[BLYP] IrBiSb in P2_1/c: calculated E_g = 0.00 eV
[HSE] MgPb2Sn2S5 in R3m: average volume per atom = 24.0 Å^3/atom
[DFT-LDA] Sc3AuO6(100) surface in P-1, film thickness 12.7 Å (remark: doubtful: it includes the strain energy of another functional's geometry): surface formation energy = 1.58 J m⁻²
[r²SCAN] Zr4Ti4CuAg3 in I4mm: average volume per atom = 18.7 Å^3/atom
[DFT-LDA] Ga5PSb4 in I-4, neutral Sb-on-P antisite, 40-atom cell, from the pure elements (remark: doubtful: it includes the strain energy of another functional's geometry): E_f = 0.27 eV
[r²SCAN] TiMnPtAl in F-43m, Co_Pt, 1-in-8 replacement: total spin moment m_s of the cell = 5 μB, largest local spin magnetic moment μ_spin = 4.073 μB
[MACE-MPA-0 (machine-learned potential)] V2GeO6 in C2/m: lowest zone-center optical phonon frequency (negative if imaginary) = -169.9 cm^-1
[HISS+SOC] LaRuSi2(010) surface in P2_1/m, film thickness 4.1 Å: workfunction = 3.43 eV
[HSE] Y2Co3Ge in R-3m, C_i[0], 24 atoms/cell: spin polarization around the Fermi energy = 7.32 %, total spin moment m_s of the cell = 14.91 μB, largest local spin magnetic moment μ_spin = 1.740 μB
[r2SCAN+SOC] Ta6SnPb in F4_132: electronic DOS in a window of about ±0.4 eV centered on the Fermi energy = 0.914 states/eV per atom
[r2SCAN+SOC] Ba2Cd in I4/mmm, (110) surface, 17.8 Å film: electronic DOS in a window of about ±0.2 eV centered on the Fermi energy = 1.041 states/eV per atom
[mTASK] RbAuC2 in P4/mmm, Sr_Rb, 1-in-8 replacement: calculated largest gap near E_F = 2.870 eV, calculated gap between the highest occupied and lowest unoccupied levels = 0.000 eV